| crystal | space group | theory | B0 [GPa] |
|---|---|---|---|
| DyY2Ni | Pnma, orthorhombic | r²SCAN | 52 |